{"formula": "zinc(II) oxide", "case": "vacancy–Li complex (Vac_Zn–Li_Zn), charge -2, spin 1/2, about C1 symmetry, nucleus: Zn with 4 O at 1.94 to 1.99 Å, 3.48 Å from the atom with the most spin", "xc": "DD-PBE0 on HSE06 geometries", "remark": "the isotropic part lacks core polarization", "⁶⁷Zn Fermi contact parameter a [MHz]": -1.00, "⁶⁷Zn dipolar hyperfine coupling T (A∥ = a_iso + 2T) [MHz]": 0.09}